{"formula": "indium gallium aluminum phosphide InGa2AlP4", "sg": "P-4m2, #115", "xc": "PBE+D3", "remark": "doubtful", "electron effective mass [m_0]": 0.13}
{"formula": "MgSSeZn", "sg": "Pmm2, #25", "case": "+2.4% biaxial strain in (010), no Poisson relaxation", "xc": "DFT (PBEsol)", "electron effective mass [m_0]": 0.17}
{"formula": "NaCl-type SeSr", "case": "under uniaxial strain of -2.4% in the [110] direction, other dimensions fixed", "xc": "DFT (PBEsol)", "remark": "doubtful", "electron effective mass [m_0]": 0.36}
{"formula": "B1 SrTe", "xc": "DFT-LDA", "electron effective mass [m_0]": 0.29}
{"formula": "Sr2MoWO8", "sg": "I-4", "xc": "DFT (PBEsol)", "remark": "doubtful", "electron effective mass [m_0]": 3.39}
{"formula": "BGaNP", "sg": "P3m1, #156", "case": "+3.6% biaxial strain in (0001), no Poisson relaxation", "xc": "DFT (PBEsol)", "remark": "doubtful: the gap is so narrow that the bands may be inverted", "electron effective mass [m_0]": 0.21}
{"formula": "cubic BAs", "sg": "F-43m", "case": "+3% uniaxial strain along [111]", "xc": "DFT (PBEsol)", "electron effective mass [m_0]": 0.31}
{"formula": "β-CSi", "case": "uniaxial strain ∥ [110]: +0.8%", "xc": "DFT-LDA", "remark": "doubtful: differences from other cells or methods may come from unequal k-meshes, smearings or other settings", "electron effective mass [m_0]": 0.30, "experiment": "unstrained CSi (zincblende, F-43m): electron mass 0.31 m_e"}
{"formula": "indium gallium nitride In2GaN3", "sg": "P-3m1, #164", "xc": "DFT (r2SCAN)", "electron effective mass [m_0]": 0.11}
{"formula": "YScN2", "sg": "P3m1", "xc": "DFT (r2SCAN)", "electron effective mass [m_0]": 0.67}
{"formula": "rock-salt OSr", "sg": "Fm-3m, #225", "case": "+0.5% (111) biaxial strain", "xc": "PBEsol+D3(BJ)", "electron effective mass [m_0]": 0.50, "experiment": "unstrained OSr (Fm-3m): electron mass 0.77 m_e (polaron, Hall mobility)"}
{"formula": "rutile O2Sn", "case": "+0.75% (001) biaxial strain", "xc": "LDA (VWN)", "electron effective mass [m_0]": 0.17, "experiment": "unstrained O2Sn (P42/mnm): electron mass 0.3 m_e (density-of-states)"}